Simulation summary

We ran ωB97M-V//ωB97X-D3(BJ) on gaseous MoCl2Br3 (name: tribromodichloromolybdenum) (remark: a ground state's spin is unsure) and found that its change in the cation's energy on relaxing from the neutral's geometry is -0.11 eV.
We ran LAK + Landauer transport on Zn at the Σ5 (210)[001] symmetric tilt grain boundary of Rh (fcc) (substitutional at Rh site, 1.24 solute atoms/nm²) (remark: the same calculation in r2SCAN missed its lab check on pure metals' clean boundaries; may not be converged) and found that its specific resistance added to the clean boundary's is 0.067 fΩ m², its specific resistance is 0.369 fΩ m², its mean electron reflection probability is 46.7 % and its Landauer conductance per area is 1.266 ×10¹⁵ S/m².